Computed values

| compound | symmetry | case | functional | result | measured |
|---|---|---|---|---|---|
| ZrSn2PtSe8 | #10 | - | HSE12 | theoretical minimum direct band gap 1.181 eV | - |
| V5Se2 | #139 | - | HSE06+D3(BJ) | DOS near E_F (about ±0.2 eV) 0.630 states/eV per atom | - |
| KNaThCl6 | #8 | - | GGA-PBEsol | reciprocal of the direction-averaged inverse hole effective mass 4.036 m0 | - |
| Ti4Mo | #166 | - | GGA-PBEsol | DOS near E_F (about ±0.2 eV) 1.168 states/eV per atom; Hill-averaged shear modulus G_H 43.49 GPa; modulus of elasticity (Hill average) 117.9 GPa; C11 198.4 GPa; C12 103.6 GPa; C13 99.22 GPa | - |
| LuF3 | #194 | - | r²SCAN | formation energy from the elements -4.3 eV per atom | LuF3 (Pnma): formation enthalpy = -1701 kJ/mol (298 K) |
| ordered GaTe0.25Se0.75 | #8 | +1.6% axial strain in the [010] direction | PBEsol0 | theoretical VBM–CBM gap 2.0 eV | - |
| CeCoNiAs2 | P4/nmm | - | MACE-MPA-0 (machine-learned potential) | volume per atom 16 Å3/atom | - |
| Ga6NP4As | #156 | - | TPSS | theoretical VBM–CBM gap 0.0 eV | - |
| InB5N3P3 | #8 | - | PET-OMAD-S (machine-learned potential) | Hill-averaged shear modulus G_H 79.12 GPa; modulus of elasticity (Hill average) 196.9 GPa; Voigt-Reuss-Hill Poisson ratio ν_VRH 0.244; longitudinal sound velocity v_l (polycrystalline) 7.906 km s⁻¹; transverse acoustic velocity v_T in polycrystalline form 4.598 km s⁻¹; Debye temperature from elastic constants 678.2 K | - |
| Mg2GaSbN4 | #31 | - | HSE06 | volume per atom 13 Å3/atom | - |
| Mn5B2 | #15 | +1% axial strain in the [010] direction | r²SCAN | DOS near E_F (about ±0.4 eV) 0.560 states/eV per atom; DOS spin polarization near E_F -27.53 %; maximum local spin moment 3.300 Bohr magnetons; strain-induced change in total energy 1.968 meV atom⁻¹; uniaxial stress (+ tensile, − compressive) 3.130 GPa | - |
| Cu2Ag6In | #71 | - | SOGGA | DOS near E_F (about ±0.2 eV) 0.294 states/eV per atom | - |